Computed values

At the r²SCAN+rVV10 level, Pnma TiSi(001) on P63/mmc Mg(0001) shows a W_sep of 1.71 J/m^2, a shortest nearest-neighbor distance across the interface of 2.64 Å and a contact potential difference Φ(film) − Φ(substrate) of 0.07 eV.

At the r²SCAN+rVV10 level, the Sb₂Se₃(100)/ZnIn₂Se₄(100) interface shows a W_sep of 0.13 J/m^2, a shortest nearest-neighbor distance across the interface of 3.47 Å and an interface dipole Δ of -0.04 eV.

At the r²SCAN+rVV10 level, the HfSiS(001)/InGaSb₂(100) [zincblende (110)] interface (remark: this method failed a lab check: work of separation) shows a W_sep of 0.29 J/m^2.

According to r²SCAN+rVV10, the LiGa(111)/WSe₂(0001) interface (remark: this method failed a lab check: work of separation) has a W_sep of 0.46 J/m^2.